Calculated properties

Q: What does r2SCAN+U give for a neutral manganese-site vacancy in h-indium manganite (space group P6₃cm, No. 185) (Mn-rich)?
A: The formation energy E_f is 6.77 eV.